Calculated properties

| Formula | Symmetry | Case | Theory | Result |
|---|---|---|---|---|
| SnGeSTe | Cm | -2% uniaxial strain along [010] | PBE | cell length a 7.606 Å; unit-cell parameter b 4.103 Å; c 7.247 Å; crystal density 5.393 g/cm³; mean nearest-neighbour (NN) spacing 2.680 Å; min. S–1NN distance 2.584 Å |
| Ga₃In₃S₂Se₄ | Cm, monoclinic | under biaxial strain of -0.75% in the (001) plane | PBE+D3(BJ) | cell length a 16.19 Å; unit-cell parameter b 3.810 Å; c 11.95 Å; crystal density 5.077 g/cm³; mean nearest-neighbour (NN) spacing 2.504 Å; min. Se–1NN distance 2.494 Å |